- AgCuHgSiSe4 (space group I-4), Bi substituting for Hg, 1 in 4: GGA-PBEsol ΔE_sub 0.72 eV
- rocksalt HfC, Pt_{Hf}, site fraction 1/16: r2SCAN meta-GGA near-Fermi-level density of states (DOS, window half-width ≈ 0.4 eV) 0.122 states/eV per atom
- MgLaYAl intermetallic (space group F-43m): GGA-PBEsol E_f -0.27 eV per atom
- MnNi3Ga, (110) film, about 8 Å thick (on the ordered crystal's own axes), with Au for the outermost Ni: HSE06 hybrid DFT magnetic moment per atom 1.10 μB/atom
- HfZr2NbZn8 intermetallic (space group Cm), neutral V_{Zr} (next to 1 Hf, 12 Zn and 3 Zr), 36-atom supercell, referenced to the pure elements: r2SCAN+rVV10 E_form 1.79 eV
- TiCu3Zn4 intermetallic (space group P4/mmm), Ag_{Cu} (site 2 of 3), site fraction 1/12: HISS (remark: doubtful: the cells may be in different spin or electronic states, so their differences needn't come from the stated change) near-Fermi-level density of states (DOS, window half-width ≈ 0.4 eV) 0.363 states/eV per atom
- GaAl5As6 (gallium aluminum arsenide) (space group Pmm2), neutral H_{i}, supercell size: 24 atoms: GGA-PBEsol maximum host-atom displacement 0.523 angstrom
- ZrSnS4 (zirconium tin sulfide) (space group C2/m), two-dimensional crystal, 1L: r2SCAN+D3(BJ) conduction-band effective mass 0.89 m0
- Ga2Al2BAs5 (space group R3m): HSE06 hybrid DFT computed largest eigenvalue gap in the neighborhood of the Fermi level 0.893 eV, computed gap between the highest occupied and lowest unoccupied levels 0.893 eV
- CaIrIn2 (space group Cmcm), (001) surface, 8.0 Å film: GAM workfunction 3.61 eV
- Hf2Ta2S5Se3 (space group P3m1), neutral S_{Se} (site 2 of 3), supercell size: 36 atoms: rVV10 near-Fermi-level density of states (DOS, window half-width ≈ 0.4 eV) 0.366 states/eV per atom
- YbZn11 (space group I41/amd): r2SCAN+SOC near-Fermi-level density of states (DOS, window half-width ≈ 0.4 eV) 0.857 states/eV per atom
- tetragonal BiOCl, two-dimensional crystal, 1L: rSCAN ionization potential (IP) 7.74 eV
- PbSn2S2Se (space group Cmc2_1), (110) face, 17.0 Å thick film: GGA-PBEsol (remark: doubtful: the cells may differ in a second way, such as a distortion that only some of them made, so their differences needn't come from the stated change) electron affinity χ 3.76 eV
- Mn6Co5Pt intermetallic (space group Immm), (001) face, 12.1 Å thick film: SevenNet-0 (machine-learned potential) specific surface energy 1.42 J/m2
- In2GaAl3Sb6 (space group Pmm2), Zn substituting for Al (site 1 of 2), 1 in 6: GGA-PBEsol ΔE_sub 0.46 eV
- BiO2 (space group C2/c): r2SCAN+D3(BJ) E_f -1.15 eV per atom
- Cs2CuAs (cesium copper arsenide) (space group Cmcm): PET-MAD-S 1.6 (machine-learned potential) ΘD (elastic) 122.1 K
- Rh2Ga2Ge (rhodium gallium germanide) (space group P-3m1), (10-10) face, 7.2 Å thick film: N12 workfunction 4.24 eV
- Cd2SSe (space group Pm), neutral Li_{i}, 24-atom supercell, referenced to the pure elements: DFT-LDA (remark: doubtful: it includes the strain energy of another functional's geometry) E_form -0.77 eV
- P4SeS5 (space group P1): HSE06+D3 mean nearest-neighbour (NN) distance of selenium for a coordination number of 2 2.273 angstrom
- CaNi2Cu4 intermetallic (space group I4/mmm): r2SCAN meta-GGA near-Fermi-level density of states (DOS, window half-width ≈ 0.2 eV) 0.542 states/eV per atom
- Ti2Al intermetallic (space group I4/mmm), Zn_{Al}, site fraction 1/9: PET-OMAD-S (machine-learned potential) ΔE_sub 0.29 eV
- TiMoN (space group P4/nmm), neutral N vacancy, 24-atom cell: GGA-PBEsol near-Fermi-level density of states (DOS, window half-width ≈ 0.4 eV) 0.545 states/eV per atom